Computed values

1. interstitial oxygen impurity in an asymmetric Σ75 coincidence boundary of fcc iridium, (3 -4 0)/(2 -11 10), 52.2°, site ranked 16 of 132 by stability with a machine-learned interatomic potential (1 = most stable), 0.9 solute atoms/nm²: RPBE (remark: not checked against measurements) energy of segregation from the most favorable bulk Ir site (negative for exothermic segregation) -1.25 eV